DFT results

r²SCAN predicts that an O atom (bonded to 2 In and 1 Ga; 3.99 Å from the defect) at an O vacancy holding one H (charge -1; as H on metal; the missing O was bonded to 1 In and 2 Ga; nearest metals Ga at 1.4 Å, In at 1.9 Å, Ga at 2.1 Å, In at 3.4 Å and Ga at 3.5 Å) in a-In–Ga–Zn–O with cation ratio In:Ga:Zn = 1:4:1 (remark: such values missed their lab check; a learned potential made the glass; metals trap two of the electrons, and in HSE06 such forms are almost never as stable as charge +1) has a quadrupole coupling C_Q of ¹⁷O of 4.52 MHz and a field-gradient asymmetry η of 0.73.

HSE06 on r2SCAN geometries predicts that an O atom (bonded to 4 In; 2.66 Å from the defect) at an O vacancy holding two H (charge +2; as one H on metal and a hydroxyl; the missing O was bonded to 4 In; nearest metals In at 1.9 Å, In at 2.2 Å, In at 2.3 Å, In at 2.5 Å and In at 3.7 Å) in amorphous In2O3 (remark: such values missed their lab check; a learned potential made the glass) has a quadrupole coupling C_Q of ¹⁷O of 3.21 MHz.

r²SCAN gives an O atom (bonded to 1 Ga and 2 Zn; 3.58 Å from the defect) at interstitial H (charge +1; as a hydroxyl; nearest metals In at 2.5 Å, Ga at 2.6 Å, Ga at 2.7 Å, Zn at 2.7 Å and In at 3.0 Å) in amorphous InGaZnO4 (remark: such values missed their lab check; a learned potential made the glass) a quadrupole coupling C_Q of ¹⁷O of 4.90 MHz and a field-gradient asymmetry η of 0.31.

r²SCAN gives an O atom (bonded to 3 In and 1 Zn; 3.40 Å from the defect) at an O vacancy (charge 0; the missing O was bonded to 3 In and 1 Zn; nearest metals In at 1.7 Å, In at 2.1 Å, Zn at 2.3 Å, In at 2.4 Å and Zn at 3.3 Å) in a-In–Ga–Zn–O with cation ratio In:Ga:Zn = 4:1:1 (remark: such values missed their lab check; a learned potential made the glass; it may ionize in a larger cell) a quadrupole coupling C_Q of ¹⁷O of 1.85 MHz and a field-gradient asymmetry η of 0.78.

r²SCAN predicts that an O atom (bonded to 3 In and 1 Zn; 3.75 Å from the defect) at interstitial H (charge +1; as a hydroxyl; nearest metals In at 2.6 Å, In at 2.6 Å, In at 2.7 Å, In at 3.1 Å and In at 3.3 Å) in a-In–Ga–Zn–O with cation ratio In:Ga:Zn = 3:1:2 (remark: such values missed their lab check; a learned potential made the glass) has a quadrupole coupling C_Q of ¹⁷O of -1.51 MHz and a field-gradient asymmetry η of 0.78.

HSE06 on r2SCAN geometries predicts that an O atom (bonded to 2 In, 1 Ga and 1 Zn at 1.83 to 2.42 Å) in a-In–Ga–Zn–O with cation ratio In:Ga:Zn = 2:2:1 (defect-free quenched configuration #5) (remark: such values missed their lab check; a learned potential made the glass) has a quadrupole coupling C_Q of ¹⁷O of 3.04 MHz.

r²SCAN predicts that an O atom (bonded to 4 Zn; 3.61 Å from the defect) at interstitial H (charge -1; as H on metal; nearest metals Zn at 1.7 Å, Zn at 1.7 Å, Zn at 2.5 Å, Zn at 2.7 Å and Zn at 2.8 Å) in amorphous indium-zinc oxide (1:3 In:Zn) (remark: such values missed their lab check; a learned potential made the glass; usually not the lowest form at this charge) has a quadrupole coupling C_Q of ¹⁷O of 2.83 MHz and a field-gradient asymmetry η of 0.12.

r²SCAN gives an O atom (bonded to 4 In; 3.70 Å from the defect) at an O vacancy (charge 0; the missing O was bonded to 3 In; nearest metals In at 2.0 Å, Zn at 2.2 Å, In at 2.4 Å, In at 2.5 Å and In at 2.9 Å) in a-In–Ga–Zn–O with cation ratio In:Ga:Zn = 5:1:3 (remark: such values missed their lab check; a learned potential made the glass; the structure isn't a minimum in HSE06; it may ionize in a larger cell) a quadrupole coupling C_Q of ¹⁷O of 4.09 MHz and a field-gradient asymmetry η of 0.43.

r²SCAN predicts that an O atom (bonded to 1 Ga and 3 Zn; 3.88 Å from the defect) at an O vacancy holding one H (charge +1; as H on metal; the missing O was bonded to 1 In, 1 Ga and 2 Zn; nearest metals Ga at 1.8 Å, Zn at 2.0 Å, In at 2.1 Å, Zn at 2.7 Å and Zn at 3.0 Å) in a-In–Ga–Zn–O with cation ratio In:Ga:Zn = 5:1:6 (remark: such values missed their lab check; a learned potential made the glass) has a quadrupole coupling C_Q of ¹⁷O of 4.09 MHz and a field-gradient asymmetry η of 0.51.

LAK on r2SCAN geometries predicts that an O atom (bonded to 2 In and 2 Zn; 2.99 Å from the defect) at interstitial H (charge -1; as H on metal; nearest metals Zn at 1.7 Å, Zn at 1.8 Å, In at 2.2 Å, Zn at 3.3 Å and Zn at 3.3 Å) in amorphous indium-zinc oxide (1:1 In:Zn) (remark: such values missed their lab check; a learned potential made the glass; usually not the lowest form at this charge; includes a lasting rearrangement of the glass) has a quadrupole coupling C_Q of ¹⁷O of 2.61 MHz.

LAK on r2SCAN geometries predicts that an O atom (bonded to 3 In and 1 Zn; to 3 In without the defect; 2.22 Å from the defect) at an O vacancy holding one H (charge +1; as H on metal; the missing O was bonded to 1 In and 3 Zn; nearest metals Zn at 2.0 Å, Zn at 2.1 Å, Zn at 2.4 Å, In at 2.5 Å and In at 3.0 Å) in amorphous In-Ga-Zn oxide (In:Ga:Zn = 3:1:1) (remark: such values missed their lab check; a learned potential made the glass) has a quadrupole coupling C_Q of ¹⁷O of 2.55 MHz.

r²SCAN predicts that an O atom (bonded to 2 In and 1 Ga; 3.39 Å from the defect) at an O vacancy holding two H (charge +2; as one H on metal and a hydroxyl; the missing O was bonded to 2 In and 1 Ga; nearest metals Ga at 1.9 Å, In at 2.3 Å, In at 2.3 Å, Ga at 3.6 Å and In at 3.7 Å) in amorphous indium-gallium oxide (1:1 In:Ga) (remark: such values missed their lab check; a learned potential made the glass) has a quadrupole coupling C_Q of ¹⁷O of 5.39 MHz and a field-gradient asymmetry η of 0.52.

HSE06 on r2SCAN geometries predicts that an O atom (bonded to 2 In and 2 Zn; 2.38 Å from the defect) at interstitial H (charge +1; as a hydroxyl; nearest metals Zn at 2.4 Å, Zn at 2.6 Å, Zn at 2.6 Å, In at 2.7 Å and Zn at 2.8 Å) in amorphous indium-zinc oxide (1:2 In:Zn) (remark: such values missed their lab check; a learned potential made the glass) has a quadrupole coupling C_Q of ¹⁷O of 1.11 MHz.

r²SCAN gives an O atom (bonded to 1 Ga and 2 Zn; 1.95 Å from the defect) at an O vacancy holding two H (charge +2; as one H on metal and a hydroxyl; the missing O was bonded to 1 In and 3 Zn; nearest metals Zn at 1.9 Å, Zn at 2.0 Å, Zn at 2.4 Å, In at 2.6 Å and Ga at 3.1 Å) in a-In–Ga–Zn–O with cation ratio In:Ga:Zn = 1:1:4 (remark: such values missed their lab check; a learned potential made the glass) a quadrupole coupling C_Q of ¹⁷O of -3.57 MHz and a field-gradient asymmetry η of 0.55.

r²SCAN gives an O atom (bonded to 4 Ga; 2.29 Å from the defect) at interstitial H (charge -1; as a hydroxyl; nearest metals Ga at 2.4 Å, Ga at 2.5 Å, Ga at 2.5 Å, Ga at 2.6 Å and Ga at 2.9 Å) in amorphous Ga2O3 (remark: such values missed their lab check; a learned potential made the glass; metals trap two of the electrons, and in HSE06 such forms are almost never as stable as charge +1) a quadrupole coupling C_Q of ¹⁷O of 4.49 MHz and a field-gradient asymmetry η of 0.45.

HSE06 on r2SCAN geometries gives an O atom (bonded to 3 Zn; 3.92 Å from the defect) at interstitial H (charge +1; as a hydroxyl; nearest metals Ga at 2.4 Å, Zn at 2.6 Å, Zn at 2.7 Å, Zn at 2.8 Å and Ga at 3.2 Å) in a-In–Ga–Zn–O with cation ratio In:Ga:Zn = 1:3:6 (remark: such values missed their lab check; a learned potential made the glass) a quadrupole coupling C_Q of ¹⁷O of 5.14 MHz.

HSE06 on r2SCAN geometries predicts that an O atom (bonded to 2 In, 1 Ga and 1 Zn; to 1 In, 1 Ga and 1 Zn without the defect; 3.11 Å from the defect) at interstitial H (charge -1; as a hydroxyl; nearest metals In at 2.7 Å, In at 2.8 Å, In at 2.9 Å, Ga at 2.9 Å and Ga at 2.9 Å) in a-In–Ga–Zn–O with cation ratio In:Ga:Zn = 2:1:1 (remark: such values missed their lab check; a learned potential made the glass; metals trap two of the electrons, and in HSE06 such forms are almost never as stable as charge +1; includes a lasting rearrangement of the glass) has a quadrupole coupling C_Q of ¹⁷O of -2.51 MHz.

r²SCAN predicts that an O atom (bonded to 3 In; to 2 In and 1 Ga without the defect; 1.79 Å from the defect) at an O vacancy (charge +2; the missing O was bonded to 2 In and 1 Ga; nearest metals In at 2.0 Å, In at 2.4 Å, Ga at 2.6 Å, Ga at 3.0 Å and Ga at 3.4 Å) in a-In–Ga–Zn–O with cation ratio In:Ga:Zn = 3:2:1 (remark: such values missed their lab check; a learned potential made the glass) has a quadrupole coupling C_Q of ¹⁷O of 3.62 MHz and a field-gradient asymmetry η of 0.69.

HSE06 on r2SCAN geometries predicts that an O atom (bonded to 4 Zn; 3.19 Å from the defect) at interstitial H (charge -1; as H on metal; nearest metals Zn at 1.6 Å, Zn at 1.7 Å, Zn at 2.7 Å, Zn at 2.7 Å and Zn at 2.8 Å) in amorphous indium-zinc oxide (1:5 In:Zn) (remark: such values missed their lab check; a learned potential made the glass; usually not the lowest form at this charge; the sign means little, as η is near 1) has a quadrupole coupling C_Q of ¹⁷O of -3.27 MHz.

LAK on r2SCAN geometries gives an O atom (bonded to 3 Zn; 3.59 Å from the defect) at interstitial H (charge -1; as a hydroxyl; nearest metals Zn at 2.4 Å, Zn at 2.4 Å, Zn at 2.6 Å, Zn at 2.6 Å and Zn at 3.3 Å) in amorphous Ga-Zn oxide (Ga:Zn = 1:5) (remark: such values missed their lab check; a learned potential made the glass; it may ionize in a larger cell; metals trap two of the electrons, and in HSE06 such forms are almost never as stable as charge +1; includes a lasting rearrangement of the glass) a quadrupole coupling C_Q of ¹⁷O of 2.85 MHz.

HSE06 on r2SCAN geometries predicts that an O atom (neighbours Ga at 1.93 Å (which has 4 O), In at 2.18 Å (5 O), In at 2.24 Å (6 O), In at 2.24 Å (5 O); 2.46 Å from the defect) at an O vacancy holding one H (charge +1; as H on metal; the missing O was bonded to 1 In, 2 Ga and 1 Zn; nearest metals Ga at 1.8 Å, In at 2.0 Å, Ga at 2.5 Å, Zn at 2.6 Å and Ga at 3.7 Å) in a-In–Ga–Zn–O with cation ratio In:Ga:Zn = 1:2:1 (remark: such values missed their lab check; a learned potential made the glass; the sign means little, as η is near 1) has a quadrupole coupling C_Q of ¹⁷O of 1.72 MHz and a field-gradient asymmetry η of 0.89.

HSE06 on r2SCAN geometries gives an O atom (bonded to 2 In and 2 Ga at 2.03 to 2.21 Å) in amorphous In-Ga oxide (In:Ga = 2:1) (defect-free, quenched sample 2) (remark: such values missed their lab check; a learned potential made the glass; the sign means little, as η is near 1) a quadrupole coupling C_Q of ¹⁷O of -3.02 MHz.

LAK on r2SCAN geometries predicts that an O atom (bonded to 2 In, 1 Ga and 1 Zn; 3.15 Å from the defect) at an O vacancy (charge +2; the missing O was bonded to 1 In, 1 Ga and 2 Zn; nearest metals Zn at 1.7 Å, In at 2.3 Å, Ga at 2.5 Å, Zn at 3.1 Å and Zn at 3.3 Å) in a-In–Ga–Zn–O with cation ratio In:Ga:Zn = 1:1:2 (remark: such values missed their lab check; a learned potential made the glass; includes a lasting rearrangement of the glass; the sign means little, as η is near 1) has a quadrupole coupling C_Q of ¹⁷O of -4.00 MHz.

LAK on r2SCAN geometries gives an O atom (bonded to 3 In and 1 Ga at 1.83 to 2.58 Å) in amorphous In-Ga-Zn oxide (In:Ga:Zn = 4:2:3) (defect-free, quenched sample 3) (remark: such values missed their lab check; a learned potential made the glass) a quadrupole coupling C_Q of ¹⁷O of 2.84 MHz.

r²SCAN gives an O atom (bonded to 3 In and 1 Zn; 2.65 Å from the defect) at an O vacancy holding one H (charge +1; as H on metal; the missing O was bonded to 4 In; nearest metals In at 2.2 Å, In at 2.3 Å, In at 2.5 Å, In at 2.7 Å and Zn at 2.9 Å) in amorphous In-Zn oxide (In:Zn = 5:1) (remark: such values missed their lab check; a learned potential made the glass) a quadrupole coupling C_Q of ¹⁷O of -1.89 MHz and a field-gradient asymmetry η of 0.85.